Computed values

Compound, Case, Functional, Remark, Result
B1 scandium monoselenide, crystal structure from r2SCAN, PBEsol + Boltzmann transport with a constant mean free path, not checked against measurements; the lattice has imaginary phonons at 295 K in one or more functionals, transverse orbital magnetoresistance Δρ/ρ at Bλ = 100 T nm (averaged over three axes) 0.74 %; transverse orbital magnetoresistance Δρ/ρ at Bλ = 1000 T nm (averaged over three axes) 13 %; ordinary (orbital) longitudinal magnetoresistance averaged over three axes at a field–mean-free-path product of 100 T nm 0.49 %; ordinary (orbital) longitudinal magnetoresistance averaged over three axes at a field–mean-free-path product of 1000 T nm 3.6 %
bilayer van der Waals heterostructure of MoSe₂ on WSe₂ with parallel alignment and AbA BcB stacking order, "sites lettered from the bottom, anions in capitals, strained to a common lattice, doped by two symmetric gates, carriers at 300 K, atoms held fixed, steps are vacuum above minus below, each extrapolated to the plane midway between the outermost atoms", LDA, the same calculation in r2SCAN+rVV10 missed its lab check, electrostatic potential step Δφ at a 2D hole density of 3×10¹³ cm⁻² -119.8 mV; electrostatic potential step Δφ at a 2D hole density of 1×10¹³ cm⁻² -115.7 mV; electrostatic potential step Δφ at a 2D hole density of 0.3×10¹³ cm⁻² -114.1 mV; potential step ΔV at zero doping -113.4 mV; out-of-plane potential step at electron sheet concentration n_s = 0.3×10¹³ cm⁻² -118.0 mV; out-of-plane potential step at electron sheet concentration n_s = 1×10¹³ cm⁻² -127.8 mV
Rh(111) (clean surface), "Cl atom (in ClSi; bonded to Si) of reacted SiH3Cl (split into ClSi (on Rh) and 3 × H (on Rh)), adsorption density 1.01 nm⁻²", RPBE ΔSCF on r²SCAN+rVV10 geometries, "its lab check passed, but had no case like this; other products may be lower", "Cl 2p3/2 binding energy (referenced to the Fermi level, calibrated to one measured line) 199.17 eV"
gas-phase reaction RhCp(CO)(thf) → RhCp(CO) + THF, thf: tetrahydrofuran, a collision-limit estimate on ωB97M-V//PBE0-D3(BJ), not checked against measurements; a ground state's spin is unsure, log10 of an upper bound on the high-pressure rate constant in s⁻¹ at 200 °C 8.4; log10 of an upper bound on the high-pressure rate constant in s⁻¹ at 300 °C 10.3; log10 of an upper bound on the high-pressure rate constant in s⁻¹ at 400 °C 11.5
β-silicon nitride, Mg_{Si}, r2SCAN, this charge state isn't settled, "net atomic charge of Mg from Bader analysis, defect charge state 0 1.71 e"
"SiO₂ (amorphous, dried, strained and exposed Si, free OH: 1.4/nm²)", "C atom (in C4H10N; bonded to 2 H, N and C; one of 2 alike) of reacted SiH2(NEt2)2 (split into C4H12NSi (on O) and C4H10N (on Si)), adsorption density 0.69 nm⁻²", r²SCAN ΔSCF on r²SCAN+rVV10 geometries, "its lab check passed, but had no case like this; one small patch, and a learned potential made the glass; the surface is metastable, as it has a lower form; other products may be lower", C 1s XPS peak position on a binding-energy scale zeroed at the adsorbate-free surface's vacuum level and calibrated with one measured line 291.21 eV
amorphous SiO₂ on the (010) surface of β-Ga₂O₃, model's 12 Ga atoms bonded to five O in the β-Ga2O3 in a stack, PBEsol on HSE06 geometries, atoms' shifts narrowly missed their lab check; one small model of the interface, mean initial-state Ga 2p binding-energy shift (relative to the mean line inside the β-Ga2O3) 0.11 eV; lowest initial-state Ga 2p binding-energy shift (relative to the mean line inside the β-Ga2O3) -0.40 eV; highest initial-state Ga 2p binding-energy shift (relative to the mean line inside the β-Ga2O3) 0.61 eV
the reaction SiH2I2* → SiH2I* + I* on Si-terminated tetragonal MoSi2(112) precovered with 12.1 O per nm², 1.24 nm² cell, rev-vdW-DF2, "the layer has a lower arrangement that the search missed; the barrier may be too high, as the path starts above the reactants' lowest state; the surface itself rearranges; the layer rearranges into a higher form than its reference, and a lower one may exist; may include a further rebuilding of the surface", "stretched Si-I bond length in the TS geometry (bond breaking) 2.67 Å; magnitude of the imaginary frequency at the transition state in the rigid-slab approximation 99 cm⁻¹; Q_ads^TS (Bader, net) 0.07 e; ZPE correction to the forward barrier -0.04 eV"
gas-phase ion-pair formation e⁻ + AlH2(nPr) → AlH(nPr)⁺ + H⁻ + e⁻, -, r²SCAN-D4//ωB97X-D3(BJ), not checked against measurements, 0 K thermochemical threshold energy 9.06 eV
interstitial oxygen in amorphous indium gallium oxide (In:Ga = 1:5), "charge -1, with O bonded to Ga at 1.91 Å, Ga at 1.99 Å, Ga at 2.05 Å, Ga at 2.16 Å", r2SCAN, a learned potential made the glass, Bader charge of that O -1.19 e
amorphous Ga-Zn-O with Ga:Zn = 1:5, "O atom (bonded to 4 Zn; 3.57 Å from the defect) at an O vacancy (charge +2; the missing O was bonded to 4 Zn; nearest metals Zn at 2.1 Å, Zn at 2.3 Å, Zn at 2.3 Å, Zn at 2.4 Å and Zn at 2.9 Å)", LAK on r²SCAN geometries, such values missed their lab check; a learned potential made the glass, ¹⁷O C_Q -1.23 MHz
(001) surface of CuCl₂, "reaction Cu* + pyridine(g) → Cu(py)* (py = pyridine) at a top Cu atom (originally bonded to 4 Cl), 1.67 nm² surface cell", r²SCAN+rVV10, not checked against measurements; a lower magnetic state may exist; a state may be metastable, reaction energy ΔE for taking up the ligand -0.33 eV
the gas-phase reaction SiF2Cl2 → SiFCl2 + F, -, r²SCAN-D4//PBE0-D3(BJ), -, ΔH_diss(298 K) of the bond 639.2 kJ mol⁻¹
reaction cyclo[CH2CH2CH2CH2CH2]* → cyclo[CH2CH2CH2CH2CH]* + H* on Si-terminated TiSi(210) (axes b < c < a), -, rev-vdW-DF2, -, "stretched C-H bond length in the TS geometry (bond breaking) 1.73 Å; magnitude of the imaginary frequency at the transition state in the rigid-slab approximation 714 cm⁻¹; Q_ads^TS (Bader, net) -0.60 e; ZPE correction to the forward barrier -0.16 eV"
conversion of [Zr(OH)₂(H₂O)₆]²⁺ to [Zr(C₅H₇O₂)(OH)(H₂O)₄]²⁺ in water with uptake of one C₅H₈O₂ and loss of 3 H₂O, "ligand, in any protonation state: acetylacetonate", r²SCAN-D4/SMD//B3LYP-D4 with no outer waters, "not checked against measurements, and ωB97M-V/SMD's mean absolute error on binding constants is 8.1 log units", common logarithm of the reaction equilibrium constant at 25 °C 10.3
isolated system of one neutral lanthanum atom and one neutral mercury atom, "energies in the center-of-mass system, classical scattering by the repulsive branch of the lowest state identified", scalar-relativistic CCSD(T), not checked against measurements, momentum-transfer cross section at 100 eV 6.05 Å²; momentum-transfer cross section at 300 eV 3.94 Å²; momentum-transfer cross section at 1000 eV 2.33 Å²; momentum-transfer cross section at 3000 eV 1.31 Å²